Task: estimate the HSE06 on r²SCAN+rVV10 geometries result for polar orthorhombic (Pca21) ZrO2 with Al on 6.25% of the cation sites, Ge on 3.12% of the cation sites and compensating vacancies on 1.56% of the O sites (stress-free, one quasi-random Zr29Al2GeO63 cell, uniform polarization reversal through the tetragonal structure) (remark: not checked against measurements; the polar phase is strongly distorted; the reversed state isn't stable).
Answer: barrier to reach the tetragonal phase 5.3 meV per formula unit

Task: estimate the HSE06 on r²SCAN+rVV10 geometries result for Hf0.5Zr0.5O2 in the polar orthorhombic Pca2_1 structure with Gd replacing 12.5% and Ge replacing 6.25% of the cations, charge-balanced by vacancies on 3.12% of the O sites (stress-free, one quasi-random Hf13Zr13Gd4Ge2O62 cell, uniform polarization reversal through the tetragonal structure) (remark: not checked against measurements; the tetragonal structure is distorted; the reversed state isn't stable).
Answer: barrier to reach the tetragonal phase 11.4 meV per formula unit